Ag2CuZn (space group C2/m, #12)
functional: DFT-LDA
volume per atom: 14.2 Å³/atom

In4GaAs5 (space group Imm2, #44)
functional: r2SCAN meta-GGA
volume per atom: 27.3 Å³/atom

Ni2AgCuIn2 (space group P3m1)
functional: HSEsol
volume per atom: 14.7 Å³/atom

Lu2Al2GaN5 (space group R-3m, #166)
functional: DFT (PBEsol)
volume per atom: 10.5 Å³/atom

RbNaAl2Si2 (space group P4mm, #99)
functional: BEEF-vdW
volume per atom: 25.6 Å³/atom

Pt2Ag3 (space group Immm, #71)
functional: r2SCAN meta-GGA
volume per atom: 16.3 Å³/atom

Co2Al2SiGe (space group Imma)
functional: r2SCAN+rVV10
volume per atom: 13.6 Å³/atom

CaCu2GaGe (space group I4mm, #107)
functional: DFT-LDA
volume per atom: 16.6 Å³/atom